Hf2TaS2Se4 in P3m1, +1.6% uniaxial strain along [0001] by r2SCAN+rVV10 => theoretical electronic band gap 0.00 eV
YbNi$_2$As$_2$ in I4/mmm, ε$_{biax}$ = +2% in the (100) plane by SevenNet-0 (machine-learned potential) => strain energy E$_s$ 5.710 meV/atom, mean in-plane normal stress in the tension-positive convention 2.790 GPa
Ni$_4$Cu$_3$ in I4/mmm, ε$_{biax}$ = +0.75% in the (001) plane by r2SCAN => net magnetic moment μ 0.35 μ_B/atom
Cs$_2$TlI$_3$ in Immm by mTASK => electron effective mass m* 0.64 m₀
Pb$_3$Mg$_3$SSe$_5$ in P3m1 by vdW-DF2 => atomic volume 26.8 A^3/atom
monoclinic SnZnAg₂STe₃ in #8, biaxially strained by -1% in the (001) plane by PET-MAD-S 1.6+D3(BJ) (machine-learned potential) => atomic volume 28.8 A^3/atom
VGe2 in I4/mmm by r2SCAN => mean density of states in a window of roughly ±0.2 eV centred on E$_F$ 0.409 states/eV per atom, mean Fermi velocity ⟨v$_F$⟩ 5.165 10⁵ m/s
BaRhIrSi$_2$ in I$\bar{4}$m2 by RPA@r2SCAN => ΔE$_f$ -0.81 eV per atom
Sc$_5$Bi$_4$S in I4/mmm by r2SCAN => mean density of states in a window of roughly ±0.2 eV centred on E$_F$ 0.278 states/eV per atom
PtSe$_2$ in Pa$\bar{3}$ by SCAN (remark: doubtful: it includes the strain energy of another functional's geometry) => ΔE$_f$ -0.23 eV per atom
Nb$_2$PbO$_6$ in C2/c by MACE-MPA-0 (machine-learned potential) => ΔE$_f$ -2.46 eV per atom
ordered Ga$_{0.75}$Al$_{0.25}$P$_{0.25}$As$_{0.75}$ in P3m1, +2% equibiaxial strain in (10$\bar{1}$0), other strain components zero by B3PW91 => theoretical E$_g$^dir 1.783 eV
ordered Sn$_{3.5}$Si$_{2.5}$Pb in R3m, fixed Sn$_7$Ge$_2$Si$_5$ cell by r2SCAN => theoretical electronic band gap 0.00 eV
LiCrTe$_2$ in P$\bar{3}$m1 by PBEsol => atomic volume 22.2 A^3/atom
AgNbWO6 in P-421m by HSE06 => theoretical electronic band gap 3.81 eV
Ta$_7$Fe in I4/mmm by PET-OMat-S (machine-learned potential) (remark: without LO-TO splitting) => maximum zone-center phonon frequency (no LO-TO splitting) 180 1/cm
In$_2$GeTe in I$\bar{4}$2d by vdW-DF2 => theoretical electronic band gap 0.00 eV
ordered Hf$_{0.5}$Ti$_{0.5}$Au in C2/m, uniaxial strain ∥ [100]: +1.2% by HSE06 => net magnetic moment μ 0.41 μ_B/atom
YNiCu in Pmma by SevenNet-0 (machine-learned potential) (remark: doubtful: it relaxed to a cell whose proportions differ from the given one's by over 8%) => atomic volume 17.4 A^3/atom
Lu$_4$Sc$_2$CoO$_{12}$ in P1 by r2SCAN+rVV10 => mean density of states in a window of roughly ±0.4 eV centred on E$_F$ 0.400 states/eV per atom, spin polarization ratio near the Fermi energy -47.93 %, largest local magnetic moment (spin contribution) 1.615 μB
ordered InSb$_{0.5}$As$_{0.5}$ in P$\bar{4}$m2, uniaxial strain ∥ [110]: -1% by SevenNet-l3i5+D3(BJ) (machine-learned potential) => atomic volume 31.7 A^3/atom
Sc$_3$CoAg$_2$ in P4/mmm by MGGAC => mean density of states in a window of roughly ±0.2 eV centred on E$_F$ 0.610 states/eV per atom, spin polarization ratio near the Fermi energy 12.72 %, largest local magnetic moment (spin contribution) 1.376 μB
YbGa$_2$Al$_2$ in I4/mmm by SevenNet-l3i5 (machine-learned potential) => ΔE$_f$ -0.39 eV per atom
NbVS$_4$ in C2/m by r2SCAN+D3(BJ) => mean density of states in a window of roughly ±0.4 eV centred on E$_F$ 0.297 states/eV per atom, spin polarization ratio near the Fermi energy -54.30 %, largest local magnetic moment (spin contribution) 1.206 μB